Simulation summary

Ni2Pt2Cu3 (C2/m, No. 12) by r2SCAN + spin-orbit coupling → MAE/V 1.89 MJ/m³, MCA energy 0.51 meV per magnetic atom
ordered AgSn0.5Ge0.5S2 (Pmn21, No. 31), V_S center, Wyckoff 4b, (x, y, z) = (0.2, 0.19, 0.59) by DD-RSH-CAM (remark: further charges may be stable) → transition level (2+/0) above E_v 0.36 eV, transition level (2+/0) below E_c 1.98 eV
CuInW2O8 (C2/c, No. 15), W_In center, Δμ at the growth limit of lowest defect ΔH_f by r2SCAN with HSE06 band edges → formation energy E_f of the defect with charge +2 for a Fermi level at the top of the valence band 1.56 eV, formation energy E_f of the defect with charge +1 for a Fermi level at the top of the valence band 2.28 eV, formation energy E_f of the defect with charge 0 for a Fermi level at the top of the valence band 3.36 eV
Ag3AuSe2 (I4132, No. 214), Mn_Ag center, Δμ at the growth limit of lowest defect ΔH_f by r2SCAN with HSE06 band edges (remark: further charges may be stable) → formation energy E_f of the defect with charge +1 for a Fermi level at the top of the valence band -0.05 eV
LiCuMn2O6 (Cm) by r2SCAN+U shifted to the HSE06 gap → optical absorption edge at 10 μm⁻¹ (direct transitions only) 2.69 eV, direct contribution to the absorption coefficient at 589 nm 0.45 per μm
Y2IrGa2 (C2/m), 193Ir Mössbauer spectrum by r2SCAN → iridium quadrupole splitting Δ -3.26 mm/s, V_zz(Ir) -20.7 ×10²¹ V/m², asymmetry parameter η of the Ir EFG tensor 0.38
Pd4AuSn (C2/m), 197Au Mössbauer spectrum by r2SCAN → gold quadrupole splitting Δ 1.38 mm/s, V_zz(Au) 12.6 ×10²¹ V/m², asymmetry parameter η of the Au EFG tensor 0.43
51R-SiC (R3m), electrons by HSE06 + spin-orbit coupling → maximum S²σ/τ at room temperature for abs(S) ≥ 100 μV/K 4.7 ×10¹⁰ W/(m K² s), maximum S²σ/τ at 600 K for abs(S) ≥ 100 μV/K 9.7 ×10¹⁰ W/(m K² s)